Computed values

DFT-LDA predicts that wurtzite-type AlN with zinc substituted on 8.33% and silicon on 8.33% of the cation sites ((0001) film, equibiaxial strain -1%, one SQS realization (Al40Zn4Si4N48), single polarization domain) (remark: the same calculation in r2SCAN+rVV10 missed its lab check) has a piezoelectric constant d33,f of a clamped film (along its normal) of 3.41 pm/V.
DFT-LDA predicts that Si-doped polar orthorhombic HfO2 (Pca2₁) with Si on 6.25% of cation sites (cell and ions relaxed to zero stress, single Hf30Si2O64 SQS cell, single-domain state, 1 along the long axis, 3 along P measured from the fluorite phase) (remark: not checked against measurements) has a piezoelectric constant d33,f of a clamped film (along c) of -4.46 pm/V.
r²SCAN+rVV10 gives polar orthorhombic (Pca21) HfO2 with Si on 6.25% of the cation sites ((001) film at -3% biaxial strain, one quasi-random Hf30Si2O64 cell, single domain, axis 1 the long one and 3 along the polarization as counted from fluorite) (remark: not checked against measurements; functionals disagree widely) a piezoelectric constant d33,f of a clamped film (along its normal) of 0.08 pm/V.
DFT (r2SCAN) gives polar orthorhombic (Pca21) HfO2 with Sc on 12.5% of the cation sites and compensating vacancies on 3.12% of the O sites (one Hf28Sc4O62 quasi-random supercell as a single-domain (001) film, equibiaxial strain of -2%, Voigt axes set with 1 on the long axis and 3 on the polarization vector counted from the fluorite structure) (remark: not checked against measurements) a piezoelectric constant d33,f of a clamped film (along its normal) of -1.05 pm/V.
DFT-LDA predicts that wurtzite AlN doped with 8.33% Gd on the cation sites ((0001) film, equibiaxial strain -2%, one SQS realization (Al44Gd4N48), single polarization domain) (remark: the same calculation in r2SCAN+rVV10 missed its lab check) has a piezoelectric constant d33,f of a clamped film (along its normal) of 3.66 pm/V.
DFT (r2SCAN) predicts that wurtzite AlN doped with 33.3% Gd on the cation sites ((0001) film, equibiaxial strain 0%, one SQS realization (Al32Gd16N48), single polarization domain) (remark: the same calculation in r2SCAN+rVV10 missed its lab check) has a piezoelectric constant d33,f of a clamped film (along its normal) of 7.38 pm/V.
DFT (r2SCAN) gives wurtzite-type AlN with calcium substituted on 16.7% and hafnium on 16.7% of the cation sites ((0001) film, equibiaxial strain +3%, one SQS realization (Al32Ca8Hf8N48), single polarization domain) (remark: the same calculation in r2SCAN+rVV10 missed its lab check) a piezoelectric constant d33,f of a clamped film (along its normal) of 13.88 pm/V.
DFT (PBEsol) predicts that wurtzite GaN doped with 4.17% B on the cation sites ((0001) film, equibiaxial strain -1%, one SQS realization (Ga46B2N48), single polarization domain) (remark: the same calculation in r2SCAN+rVV10 missed its lab check) has a piezoelectric constant d33,f of a clamped film (along its normal) of 1.45 pm/V.
DFT (r2SCAN) gives polar Pca2₁ Hf0.5Zr0.5O2 with cation-site fractions of 6.25% La and 6.25% Ta (one Hf14Zr14La2Ta2O64 quasi-random supercell as a single-domain (001) film, equibiaxial strain of -2%, Voigt axes set with 1 on the long axis and 3 on the polarization vector counted from the fluorite structure) (remark: not checked against measurements) a piezoelectric constant d33,f of a clamped film (along its normal) of -2.22 pm/V.
DFT (PBEsol) predicts that wurtzite Al0.67Sc0.33N doped with 16.7% Y on the cation sites ((0001) film, equibiaxial strain +1%, one SQS realization (Al24Sc16Y8N48), single polarization domain) (remark: the same calculation in r2SCAN+rVV10 missed its lab check) has a piezoelectric constant d33,f of a clamped film (along its normal) of 26.32 pm/V.
DFT-LDA predicts that wurtzite GaN with Lu on 33.3% of the cation sites ((0001) film at 0% biaxial strain, one quasi-random Ga32Lu16N48 cell, single domain) (remark: the same calculation in r2SCAN+rVV10 missed its lab check) has a piezoelectric constant d33,f of a clamped film (along its normal) of 7.93 pm/V.
DFT (PBEsol) gives the polar o-phase of ZrO2 (Pca2₁) (coherently strained (011) film, -3% biaxial, single ferroelectric domain, 1-axis long, 3-axis parallel to the fluorite-referenced polarization) (remark: not checked against measurements) a piezoelectric constant d33,f of a clamped film (along its normal) of -1.18 pm/V.
r²SCAN+rVV10 predicts that wurtzite Al0.75Sc0.25N doped with 8.33% Ga on the cation sites ((0001) film, equibiaxial strain +3%, one SQS realization (Al32Sc12Ga4N48), single polarization domain) (remark: this method missed its lab check) has a piezoelectric constant d33,f of a clamped film (along its normal) of 16.51 pm/V.
DFT-LDA predicts that polar orthorhombic (Pca21) Hf0.5Zr0.5O2 with Ga on 12.5% of the cation sites and compensating vacancies on 3.12% of the O sites (one Hf14Zr14Ga4O62 quasi-random supercell as a single-domain (001) film, equibiaxial strain of +2%, Voigt axes set with 1 on the long axis and 3 on the polarization vector counted from the fluorite structure) (remark: not checked against measurements; the polar phase is strongly distorted) has a piezoelectric constant d33,f of a clamped film (along its normal) of -5.08 pm/V.
r²SCAN+rVV10 predicts that polar orthorhombic (Pca21) ZrO2 with Ca on 9.38% of the cation sites and compensating vacancies on 4.69% of the O sites (cell and ions relaxed to zero stress, single Zr29Ca3O61 SQS cell, single-domain state, 1 along the long axis, 3 along P measured from the fluorite phase) (remark: not checked against measurements; the polar phase is strongly distorted; functionals disagree widely) has a piezoelectric constant d33,f of a clamped film (along c) of -2.25 pm/V.
DFT-LDA predicts that oxygen-deficient ferroelectric o-phase ZrO2 (Pca2_1), uncompensated, O-site vacancy fraction 3.12% (Zr32O62 cell, single-domain (001) film at 0% equibiaxial strain, index 1 for the long axis and 3 for the direction of polarization with respect to fluorite) (remark: not checked against measurements) has a piezoelectric constant d33,f of a clamped film (along its normal) of -6.64 pm/V.